Calculated properties

Q: What does rSCAN give for a nanosheet of ordered NbSe₁.₂₅S₀.₇₅ (remark: doubtful: it includes the strain energy of another functional's geometry)?
A: The enthalpy of mixing from the two-dimensional end members NbS₂ and NbSe₂ of the same structure type is -9.587 meV/atom.

Q: What does rSCAN give for a nanosheet of ordered NbSe₀.₇₅S₁.₂₅ (remark: doubtful: it includes the strain energy of another functional's geometry)?
A: The enthalpy of mixing from the two-dimensional end members NbS₂ and NbSe₂ of the same structure type is -5.274 meV/atom.